DFT results

| Crystal | Symmetry | System | Theory | Remark | Result |
|---|---|---|---|---|---|
| Ge$_5$Si$_8$Sn | #8 | $\mathrm{v_{Ge}}^{0}$ center (next to 1 Ge, 1 Si and 2 Sn), 42-atom cell, μ$_i$ = μ$_i$(pure element) | DFT (LDA) | doubtful: it includes the strain energy of another functional's geometry | energy of formation 1.94 eV |
| AsCo$_2$Te$_2$ | #194 | - | r2SCAN+rVV10 | - | calculated energy band gap 0.00 eV |
| zirconium lead oxide (Zr$_5$Pb$_3$O) | #193 | $\mathrm{Cl_{O}}$ center, substitution level 1/4 | DFT-r2SCAN | - | mean density of states in a window of roughly ±0.4 eV centred on E$_F$ 0.515 states/eV per atom |
| hafnium tin oxide (Hf$_3$SnO$_8$) | #3 | $\mathrm{Bi_{Hf}}$ center (site 1 of 3), substitution level 1/6 | r2SCANh | - | calculated largest energy gap near the Fermi level 2.496 eV; calculated energy gap between occupied and unoccupied states 0.749 eV; net magnetic moment of the simulation cell (spin only) 1 μ_B; largest local spin magnetic moment μ$_{spin}$ 0.165 μ_B |
| Nb-Ru compound Nb$_3$Ru | - | thin (010)-oriented layer, approx. thickness: 9 Å, orientation: {110} (parent cubic basis), substitution: V for outermost Nb | DFT-r2SCAN | doubtful | mean density of states in a window of roughly ±0.2 eV centred on E$_F$ 1.050 states/eV per atom |
| iron iridium gallium germanide (Fe$_4$Ir$_2$GaGe) | #115 | - | DFT-PBEsol | - | lattice constant a 4.137 Å; c 5.842 Å |
| SrGaSiH | P3m1 | Ge substituting for Ga, 1 in 9 | DFT-r2SCAN | - | lattice constant a 4.173 Å; c 4.969 Å; relative variation of the volume per atom -0.051 % |
| AsNbO$_4$ | #2 | 2D sheet, 1-layer slab | HISS+SOC | - | electron effective mass 1.88 m0 |
| CuGe3As4 | Pmn21 | P substituting for As (site 1 of 3), 1 in 16 | DFT-r2SCAN | doubtful: the k-mesh, or the interpolation on it, may be too coarse | lattice constant a 8.393 Å; b 6.610 Å; c 6.418 Å |
| Ag4Al5 | I4/mmm | - | DFT-PBEsol | - | cell volume per atom 16.3 Å3/atom |
| Mn-Fe-Pt-Ni compound Mn$_4$FePtNi$_4$ | #83 | (110) facet, 18.8 Å thick film | DFT-r2SCAN | - | magnetization M 2.26 μB/atom |
| CaNbPd6 | P4/mmm | neutral Pd vacancy (next to 2 Ca, 2 Nb and 8 Pd), 32-atom cell | optB88-vdW | doubtful | mean density of states in a window of roughly ±0.4 eV centred on E$_F$ 0.402 states/eV per atom |
| Al$_4$Ga$_4$Se$_5$Te$_3$ | #156 | $\mathrm{Sb_{Se}}$ center (site 2 of 5), substitution level 1/20 | MACE-MPA-0+D3(BJ) (machine-learned potential) | - | substitution energy E$_{sub}$ 1.85 eV |
| Ba4PbAt4 | - | (001) film, about 11 Å thick (on the ordered crystal's own axes), with I for the outermost At | DFT-PBEsol | - | average nearest-neighbor distance 3.421 Å; thickness between the outermost atoms 8.468 Å; substituent–host NN distance in the slab 3.393 Å |
| palladium tin antimonide (Pd$_8$SnSb$_2$) | #12 | (100) facet, 13.8 Å thick film | PET-MAD-S 1.6 (machine-learned potential) | - | surface formation energy 1.03 J/m^2 |
| magnesium yttrium fluoride (MgY$_2$F$_8$) | #12 | (010) facet, 10.5 Å thick film | HISS | doubtful: it includes the strain energy of another functional's geometry | surface formation energy 0.69 J/m^2 |